According to DFT (PBEsol), diffusion of the pair of substitutional Si and a vacancy on Ni sites along the Σ5 (210)[001] symmetric tilt grain boundary in CsCl-type NiAl (remark: not checked against measurements; the defect's lowest form includes an antisite, and might come apart) has a defect segregation energy with respect to bulk NiAl (negative = bound) of -1.42 eV.